EuIr₂As₂ (space group P4/nmm) by DFT (r2SCAN) => calculated density 12.44 g cm⁻³, E_compound − E_competing phases 37 meV/atom, cohesive energy 5.18 eV per atom, N(EF) 0.48 per eV per atom
film of monoclinic Cu₂SnS₃(010) on tetragonal CuGaS₂(110) by r2SCAN+rVV10 with HSE06 band edges => hole barrier from Cu₂SnS₃ into CuGaS₂ 0.641 eV, electron barrier from CuGaS₂ into Cu₂SnS₃ -0.940 eV
cubic InSb(110)/cubic SnTe(110) interface by r2SCAN+rVV10 => work per unit area to separate the interface into two free surfaces 0.734 J m-2, shortest interatomic distance across the interface 2.93 Å, interfacial dipole energy -0.0506 eV
tetragonal InGaSb₂(100) [zincblende (110)]/rhombohedral InF₃(011̄2) interface by r2SCAN+rVV10 => work per unit area to separate the interface into two free surfaces 0.843 J m-2, shortest interatomic distance across the interface 1.91 Å, interfacial dipole energy -0.917 eV
film of rhombohedral NaRhO₂(0001) on tetragonal CuGaSe₂(101) by r2SCAN+rVV10 with HSE06 band edges => hole barrier from NaRhO₂ into CuGaSe₂ 0.214 eV, electron barrier from CuGaSe₂ into NaRhO₂ 2.10 eV
fluorite-type PtIn₂(110)/marcasite-type CuSe₂(010) interface by r2SCAN+rVV10 => work per unit area to separate the interface into two free surfaces 1.20 J m-2, shortest interatomic distance across the interface 2.43 Å, work function difference (PtIn₂ minus CuSe₂) -0.718 eV
film of cubic ZrO₂(111) on hexagonal GaN(101̄0) by r2SCAN+rVV10 with HSE06 band edges => hole barrier from ZrO₂ into GaN -1.65 eV, electron barrier from GaN into ZrO₂ 0.142 eV; vs lab value: the interface of GaN with ZrO2: valence band offset = 1 eV (GaN's edge is the higher, film, ZrO2 by atomic layer deposition, XPS), conduction band offset = 1.2 eV (ZrO2's edge is the higher, film, ZrO2 by atomic layer deposition, XPS)
single-layer TiS₃ supported on VN(100) by r2SCAN+rVV10 with HSE06 band edges (remark: the sheet didn't stay whole; this method failed a lab check: a barrier's change between two contacts, against spectra) => n-type SBH 0.0890 eV, p-type SBH 1.03 eV